Simulation summary

Calculations on the V_Ga-H_i complex in GaN (charge +1, spin 3/2, about Cs symmetry, nucleus: Ga with 4 N at 1.93 to 1.95 Å, 1.95 Å from the atom with the most spin, mean of 2 alike) with hybrid DFT (HSE06) (remark: a state with opposed spins is lower; the ground state is unsure; the isotropic part lacks core polarization) yield a ⁶⁹Ga principal hyperfine coupling constant (smallest in magnitude) of -30.4 MHz, an intermediate-magnitude principal value of the ⁶⁹Ga hyperfine tensor of -33.0 MHz and a ⁶⁹Ga principal hyperfine coupling constant (largest in magnitude) of -33.9 MHz.

Calculations on the reaction RuO4 → RuO3* + O* at a full inhibitor layer of butylamine (bound by BuNH2 → C4H10N* + ½ H2; 5.6 per nm²) on bare (100) face of TiN (1.78 nm² supercell, gas pressure 10 Pa) with transition-state theory on rev-vdW-DF2//r²SCAN+rVV10 (remark: not checked against measurements; an unconfirmed saddle; its electronic state is in doubt; other bonds change too; the inhibitors move aside, over an unknown barrier; with estimated vibrations) yield a log10 of the net rate per site in s⁻¹ at 150 °C, ignoring competing reactions of 4.3, a log10 of the net rate per site in s⁻¹ at 250 °C, ignoring competing reactions of 4.3 and a log10 of the net rate per site in s⁻¹ at 350 °C, ignoring competing reactions of 4.2.

Calculations on the point defect Mn_Ga in InGaZnO4 [P2/m] (Ga and Zn ordered in rows, charge +1, spin 3/2, about Cs symmetry, nucleus: Mn with 5 O at 1.78 to 2.02 Å, part of the defect and with the most spin) with r²SCAN on HSE06 geometries yield a Voronoi atomic spin population ρ of 2.780 electrons.

With r²SCAN+rVV10, we obtain for HfCl4 adsorbate on a bare m-ZrO2(001) slab (molecularly adsorbed at 0.93 per nm²) (remark: partly dissociated, with a bond stretched by over 18%; the surface is metastable, as it has a lower form; a bond of the surface opens) a Bader charge on the adsorbate (net, positive for electron loss) of -0.14 e and a vacuum level shift ΔE_vac due to adsorption of 0.91 eV.

With DFT (r2SCAN), we obtain for an O atom (bonded to 2 In, 1 Ga and 1 Zn at 1.85 to 2.31 Å) in amorphous In-Ga-Zn-O (In:Ga:Zn = 2:1:2) (quenched structure 2, no defects) (remark: such values missed their lab check; a learned potential made the glass) a nuclear quadrupole coupling constant C_Q of ¹⁷O of 2.77 MHz and an asymmetry parameter η of the electric field gradient tensor of 0.76.

Calculations on layered hexagonal Al0.67Sc0.33N co-doped with 2.08 cat% Mg and 2.08 cat% Hf, held flat (cell and ions relaxed to zero stress, single Al30Sc16HfMgN48 SQS cell) with r²SCAN+rVV10 (remark: not checked against measurements) yield a ΔE relative to wurtzite of 62.4 meV per formula unit.

Calculations on the reaction TiI4* + Si* → TiI3* + SiI* on Si-terminated TiSi(210) (axes b < c < a) with rev-vdW-DF2 (remark: this method missed its lab check) yield a barrier height from the separately adsorbed reactants of 0.21 eV.

With RPBE//rev-vdW-DF2, we obtain for the step with initial state cyclo[CCCH2CHCCCHCH2]* and final state CCHCH2CCCH2CHC* on Ir (211) (remark: not checked against measurements) a surface reaction energy ΔE, each adsorbate in its own cell of -0.13 eV.

With transition-state theory on rev-vdW-DF2//r²SCAN+rVV10, we obtain for the reaction Si-H* + Si2H6 → Si-SiH2(SiH3)* + H2 on H-terminated Si(110) (one H per top-layer Si atom) (1.25 nm² supercell, gas pressure 10 Pa) (remark: this method missed its lab check on sticking probabilities; with estimated vibrations) a log10 of the net rate per site in s⁻¹ at 150 °C, ignoring competing reactions of -25.3, a log10 of the net rate per site in s⁻¹ at 250 °C, ignoring competing reactions of -20.2, a log10 of the net rate per site in s⁻¹ at 350 °C, ignoring competing reactions of -16.7 and a log10 of the net rate per site in s⁻¹ at 450 °C, ignoring competing reactions of -14.2.

With HSE06-D3//r²SCAN+rVV10, we obtain for hydroxylated wurtzite ZnO(0001) (5.6 bridging OH per nm²) with adsorbed CH4 (molecularly adsorbed at 0.92 per nm²) (remark: not checked against measurements; the slab has an unscreened polarization field) an adsorption energy, defined as E(adsorbate/surface) − E(surface) − E(free adsorbate) of -0.23 eV.

With hybrid DFT (HSE06), we obtain for a regular Si-Si bond near the interface of SiO2 on Si0.75Ge0.25(001) strained to Si (1.6 Å into the Si0.75Ge0.25 from interface 1, total charge 0, reaction: Si-Si + H2 → Si-H + H-Si) (remark: one path at one site in one model; the reactants have a lower arrangement; not checked against measurements) a forward activation energy of 1.69 eV and a reaction energy of 0.02 eV.

Calculations on gaseous TaH2F3 (name: trifluorodihydridotantalum) with ωB97M-V//ωB97X-D3(BJ) yield a H 1s AO contribution to the ionized MO (vertical ionization) of 56 %, a Ta 5d AO contribution to the ionized MO (vertical ionization) of 25 %, a F 2p AO contribution to the ionized MO (vertical ionization) of 14 % and a root-mean-square (RMS) radius of the orbital from which the electron is removed in vertical ionization of 1.7 Å.

Calculations on the splitting of a free GeF3I molecule into neutral GeF2I and F fragments with B2GP-PLYP-D3(BJ)//ωB97X-D3(BJ) (remark: not checked against measurements) yield a bond dissociation energy (BDE) at 0 K of 5.09 eV.

With hybrid DFT (HSE06), we obtain for N_Se point defect in 1L Janus WSSe (2H), free-standing (remark: such sites, shapes and spins missed their lab check) a net magnetic moment from spin at q = +1 of 0.0 μB, a nearest-neighbor N–W distance in charge state +1 of 1.97 Å, a Bader charge of the N atom in charge state +1 of -1.28 e, a net magnetic moment from spin at q = 0 of 1 μB, a nearest-neighbor N–W distance in charge state 0 of 2.00 Å and a Bader charge of the N atom in charge state 0 of -1.27 e.

Calculations on an O atom (neighbours In at 1.99 Å (which has 4 O), In at 2.05 Å (5 O), In at 2.13 Å (6 O); 2.01 Å from the defect) at an O vacancy (charge +2; the missing O was bonded to 3 In; nearest metals In at 2.2 Å, In at 2.3 Å, In at 2.3 Å, In at 3.6 Å and In at 3.6 Å) in amorphous In-Ga-O with In:Ga = 3:1 with r²SCAN with a full core hole (remark: such values missed their lab check; a learned potential made the glass) yield an O K-edge XAS onset shift vs. the same atom in the defect-free structure of 0.13 eV and an O K-edge XANES centroid shift (same atom, with defect minus without) of 0.41 eV.

Calculations on the gas-phase reaction In(OEt) → In + OEt with a collision-limit estimate on CCSD(T)//PBE0-D3(BJ) (remark: not checked against measurements; spin-orbit coupling is treated only roughly) yield a log10 of the upper-bound first-order rate constant (s⁻¹) in the high-pressure limit at 200 °C of -20.8, a log10 of the upper-bound first-order rate constant (s⁻¹) in the high-pressure limit at 300 °C of -14.2 and a log10 of the upper-bound first-order rate constant (s⁻¹) in the high-pressure limit at 400 °C of -9.6.

Calculations on O at the asymmetric 61.9° grain boundary (1 -5 5)/(-7 -1 1) (Σ17) in bcc Mo (lowest-energy solute arrangement identified, 5.64 per nm²) with PBEsol + Landauer transport (remark: the same calculation in r2SCAN missed its lab check on pure metals' clean boundaries; a lower structure may exist) yield an added area-specific resistance vs. the undoped boundary of 0.408 fΩ m², an area-normalized resistance of 1.31 fΩ m², a mean electron reflection probability for incidence from the (1 -5 5) grain of 60.9 %, a mean electron reflection probability for incidence from the (-7 -1 1) grain of 62.9 % and a Landauer conductance per unit area of 0.4737 ×10¹⁵ S/m².

With r²SCAN-D4//ωB97X-D3(BJ), we obtain for the gas-phase DEA channel RuF(CO)3 + e⁻ → RuF(CO)2⁻ + CO (remark: not checked against measurements) a thermodynamic threshold (T = 0 K) of -1.38 eV.

With HSE06 on r²SCAN geometries, we obtain for an O atom (bonded to 4 In; 3.02 Å from the defect) at an O vacancy holding two H (charge 0; as two H on metals; the missing O was bonded to 2 In and 2 Zn; nearest metals In at 2.1 Å, Zn at 2.2 Å, Zn at 2.3 Å, In at 2.3 Å and Zn at 3.3 Å) in amorphous In-Zn-O with In:Zn = 2:1 (remark: such values missed their lab check; a learned potential made the glass) a nuclear quadrupole coupling constant C_Q of ¹⁷O of -2.38 MHz.

Calculations on an O atom (bonded to 2 In and 1 Ga; 2.95 Å from the defect) at an O vacancy (charge 0; the missing O was bonded to 1 In, 1 Ga and 1 Zn; nearest metals Ga at 1.4 Å, Zn at 2.0 Å, In at 2.0 Å, In at 3.3 Å and Zn at 3.4 Å) in amorphous In-Ga-Zn-O (In:Ga:Zn = 2:3:1) with LAK on r²SCAN geometries (remark: such values missed their lab check; a learned potential made the glass) yield a nuclear quadrupole coupling constant C_Q of ¹⁷O of 3.78 MHz.

Calculations on the V_N–Cl complex in TaN [P-62m] (Cl adjacent to 5 Ta and 4 N) with DFT (r2SCAN) (remark: rough, from a coarse k-mesh) yield a relaxation volume ΔV_rel of 11.1 Å³.

Calculations on one HCl molecule in low-density amorphous SiO2 network (at the migration bottleneck of one glass model, inside a ring with 9 Si and 9 O members, centred 2.44 Å from the nearest atom before gas insertion, tightest contact 1.67 Å from guest H to host O) with r²SCAN+rVV10 (remark: not checked against measurements; the glass is a bond-switching model; the top is approximate, as no saddle converged) yield a permeation activation energy EP (maximum along the most favorable pathway through the glass, measured from the free gas) of -0.08 eV, a diffusion barrier (highest point on the lowest-barrier path through the glass, relative to the lowest-energy site) of 0.33 eV and a ZPVE contribution to the permeation energy barrier of 0.06 eV.

Calculations on a single chlorine atom on a suspended graphene membrane with one six-membered ring removed and the 6 pore-rim atoms replaced by nitrogen (transition-state structure for through-plane transport) with rev-vdW-DF2 on r²SCAN+rVV10 geometries yield a total magnetic moment of 1.5 μB.

Calculations on the gas-phase dissociation AlMe2(NCO)⁺ → AlMe(NCO) + CH3⁺ with ωB97M-V//ωB97X-D3(BJ) (remark: not checked against measurements) yield a 0 K dissociation energy of 3.96 eV.